First-principles data

B1 lanthanum monotelluride by r2SCAN+rVV10 -> electronic density of states N(EF) with SO coupling 0.69 per eV per atom
hexagonal Ir2 Mg3 Pt1 Y3 [P-62m], (0001) slab, top layer Mg3Ir2, then Y3Pt and, on the other side, top layer Y3Pt, then Mg3Ir2 by r2SCAN -> average surface energy of the two slab faces 1.33 J/m^2, average isotropic surface stress (positive = tensile) 1.1 N/m